SOGGA11 run on Ta3In (space group Pm-3n, No. 223) finished: density of states within about 0.4 eV of the Fermi energy = 1.230 states/eV per atom
DFT (PBEsol) run on Ba3Dy2O5Cl2 (space group Fmmm, No. 69), Sr_Dy defect, 1 in 4 finished: lattice parameter a = 6.232 angstrom, b lattice parameter = 6.230 angstrom, unit-cell edge length c = 24.77 angstrom, ⟨d⟩ from the doped site to its 5 NNs = 2.328 angstrom, relative variation of the volume per atom = 1.503 %